{"formula": "film of rhombohedral NaHoS2(10-14) on cubic PtP2(110), lattice match 2", "xc": "r2SCAN+rVV10 with HSE06 band edges", "remark": "4f levels left out", "valence band lineup (NaHoS2 measured from PtP2) [eV]": -1.30, "conduction band lineup (NaHoS2 measured from PtP2) [eV]": 0.0547}
{"formula": "film of rhombohedral Sr3P2O8(0001) on cubic Mg2Si(111)", "xc": "r2SCAN+rVV10 with HSE06 band edges", "valence band lineup (Sr3P2O8 measured from Mg2Si) [eV]": -3.97, "conduction band lineup (Sr3P2O8 measured from Mg2Si) [eV]": 3.03}